Simulation summary

diamond(111), with one H on each top C atom, reaction C-H* + MoO2Cl2 → C-MoO2Cl* + HCl (ligand exchange on a hydrogen-ended surface), in-plane supercell area 0.88 nm² by transition-state theory on rev-vdW-DF2//r2SCAN+rVV10 (remark: not checked against measurements) => log10 of the rate of crossing the barrier in s⁻¹ (from the gas at 1 Torr, per free site, 100 °C) -40.2, log10 of the rate of crossing the barrier in s⁻¹ (from the gas at 1 Torr, per free site, 200 °C) -31.4, log10 of the rate of crossing the barrier in s⁻¹ (from the gas at 1 Torr, per free site, 300 °C) -25.5, log10 of the rate of crossing the barrier in s⁻¹ (from the gas at 1 Torr, per free site, 400 °C) -21.4, log10 of the rate constant of crossing the barrier in s⁻¹ (from the adsorbed state, 100 °C) -32.6, log10 of the rate constant of crossing the barrier in s⁻¹ (from the adsorbed state, 200 °C) -23.0
otherwise H-covered Si(111), reaction SiH3CH3(g) → SiH3* + CH3* (dissociative adsorption) at two neighbouring top atoms (bare Si and bare Si), 1.15 nm² cell by transition-state theory on RPBE//r2SCAN+rVV10 (remark: r2SCAN+rVV10 missed its lab check on barriers) => log10 of the rate of crossing the barrier in s⁻¹ (from the gas at 1 Torr, per free site, 400 °C) -7.2, log10 of the rate of crossing the barrier in s⁻¹ (from the gas at 1 Torr, per free site, 600 °C) -5.0, log10 of the rate of crossing the barrier in s⁻¹ (from the gas at 1 Torr, per free site, 800 °C) -3.7, log10 of the rate of crossing the barrier in s⁻¹ (from the gas at 1 Torr, per free site, 1000 °C) -2.7
slab of Si0.5Ge0.5(100) with OH and H bonded to the Si and Ge atoms of each dimer, respectively, on alternating sides of the row, etch step (*Ge)(*GeH)(*Si)Si(OH) + H2O(g) → (*Ge)(*GeH)Si(OH)2 + *SiH (H2O breaking the Si-Si back bond), attack on the 2.36 Å bond of Si, initial distances to O, Si, Ge and Ge of 1.66, 2.36, 2.40 and 2.47 Å respectively, 1.22 nm² slab cell by transition-state theory on r2SCAN+rVV10 (remark: this method missed its lab check on barriers; one random arrangement of the alloy) => log10 of the rate of crossing the barrier in s⁻¹ (from the gas at 1 Torr, per free site, 25 °C) -15.6, log10 of the rate of crossing the barrier in s⁻¹ (from the gas at 1 Torr, per free site, 250 °C) -8.2, log10 of the rate of crossing the barrier in s⁻¹ (from the gas at 1 Torr, per free site, 600 °C) -4.2, log10 of the rate constant of crossing the barrier in s⁻¹ (from the adsorbed state, 25 °C) -15.3, log10 of the rate constant of crossing the barrier in s⁻¹ (from the adsorbed state, 250 °C) -3.5, log10 of the rate constant of crossing the barrier in s⁻¹ (from the adsorbed state, 600 °C) 2.7
HfO2(-111) (monoclinic, chlorinated surface, 9.2 Cl/nm²), ligand transfer Cl* + HCOOH → HCOO* + HCl, which hands HCOO to a top Hf atom (originally bonded to 4 O and 3 Cl), 1.31 nm² slab cell by transition-state theory on HSE06-D3(BJ)//r2SCAN+rVV10 (remark: r2SCAN+rVV10 missed its lab check on barriers; a lower path may exist; includes the strain of a crowded layer) => log10 of the rate of crossing the barrier in s⁻¹ (from the gas at 1 Torr, per free site, 150 °C) -8.3, log10 of the rate of crossing the barrier in s⁻¹ (from the gas at 1 Torr, per free site, 250 °C) -6.5, log10 of the rate of crossing the barrier in s⁻¹ (from the gas at 1 Torr, per free site, 350 °C) -5.4, log10 of the rate constant of crossing the barrier in s⁻¹ (from the adsorbed state, 150 °C) -0.8, log10 of the rate constant of crossing the barrier in s⁻¹ (from the adsorbed state, 250 °C) 1.8, log10 of the rate constant of crossing the barrier in s⁻¹ (from the adsorbed state, 350 °C) 3.6
amorphous SiO2 surface with a coverage of 4.1 OH/nm², etch step (*O)2SiF2 + CH2F2(g) → (*O)SiF3 + *OCH2F (CH2F2 breaking the Si-O back bond; once the site has reacted with 1 HF), attack on the 1.61 Å bond of the Si with pre-reaction bonds to F (1.57, 1.58 Å) and O (1.60, 1.61 Å), in a cell of 1.45 nm² by transition-state theory on HSE06-D3(BJ)//r2SCAN+rVV10 with a CCSD(T) cluster correction (remark: r2SCAN+rVV10 missed its lab check on barriers; one patch of a glass that a learned potential made; one site of one small amorphous model; the surface is metastable, as it has a lower form) => log10 of the rate of crossing the barrier in s⁻¹ (from the gas at 1 Torr, per free site, 25 °C) -36.0, log10 of the rate of crossing the barrier in s⁻¹ (from the gas at 1 Torr, per free site, 250 °C) -20.0, log10 of the rate of crossing the barrier in s⁻¹ (from the gas at 1 Torr, per free site, 600 °C) -11.3, log10 of the rate constant of crossing the barrier in s⁻¹ (from the adsorbed state, 25 °C) -32.2, log10 of the rate constant of crossing the barrier in s⁻¹ (from the adsorbed state, 250 °C) -13.5, log10 of the rate constant of crossing the barrier in s⁻¹ (from the adsorbed state, 600 °C) -3.5
NH2/NH-terminated β-Si3N4(0001) (6.0 NH2/nm², 6.0 NH/nm²), etch step (*N)2(*NH)Si(OH) + HF(g) → (*N)2(*NH)SiF + H2O(g) (HF replacing OH), A_cell = 1.50 nm² by transition-state theory on HSE06-D3(BJ)//r2SCAN+rVV10 with a ωB97M-V cluster correction (remark: r2SCAN+rVV10 missed its lab check on barriers) => log10 of the rate of crossing the barrier in s⁻¹ (from the gas at 1 Torr, per free site, 250 °C) -8.1, log10 of the rate of crossing the barrier in s⁻¹ (from the gas at 1 Torr, per free site, 600 °C) -3.9, log10 of the rate constant of crossing the barrier in s⁻¹ (from the adsorbed state, 25 °C) -16.6, log10 of the rate constant of crossing the barrier in s⁻¹ (from the adsorbed state, 250 °C) -4.3, log10 of the rate constant of crossing the barrier in s⁻¹ (from the adsorbed state, 600 °C) 2.2
2×1 reconstruction of the clean Ge(001) surface, reaction H2O(g) → OH* + H* (dissociative adsorption) at the two atoms of one dimer (bare Ge and bare Ge), in-plane supercell area 2.56 nm² by transition-state theory on rev-vdW-DF2//r2SCAN+rVV10 (remark: r2SCAN+rVV10 missed its lab check on barriers) => log10 of the rate of crossing the barrier in s⁻¹ (from the gas at 1 Torr, per free site, 300 °C) -0.5, log10 of the rate of crossing the barrier in s⁻¹ (from the gas at 1 Torr, per free site, 400 °C) -0.1, log10 of the rate of crossing the barrier in s⁻¹ (from the gas at 1 Torr, per free site, 500 °C) 0.2, log10 of the rate constant of crossing the barrier in s⁻¹ (from the adsorbed state, 300 °C) 6.0, log10 of the rate constant of crossing the barrier in s⁻¹ (from the adsorbed state, 400 °C) 6.9, log10 of the rate constant of crossing the barrier in s⁻¹ (from the adsorbed state, 500 °C) 7.6
4H-SiC(0001), with one H on each top Si atom, etch step (*C)3SiH + NF2(g) → (*C)3Si• + NHF2(g) (NF2• taking H), 0.98 nm² cell by transition-state theory on rev-vdW-DF2//r2SCAN+rVV10 (remark: r2SCAN+rVV10 missed its lab check on barriers; on the hexagonally stacked one of this polytype's two terraces; semilocal DFT tends to lower or remove radicals' barriers; the products lie above the transition state) => log10 of the rate of crossing the barrier in s⁻¹ (from the gas at 1 Torr, per free site, 25 °C) -5.4, log10 of the rate of crossing the barrier in s⁻¹ (from the gas at 1 Torr, per free site, 250 °C) -2.0, log10 of the rate of crossing the barrier in s⁻¹ (from the gas at 1 Torr, per free site, 600 °C) 0.1, log10 of the rate constant of crossing the barrier in s⁻¹ (from the adsorbed state, 25 °C) 3.1